* ordered Ge0.25Si0.75C in P3m1, +0.75% strain applied along the [0001] axis: GFN1-xTB (tight binding) volume 12 Å3/atom
* NaCo3B in P6/mmm: PBE volume 12 Å3/atom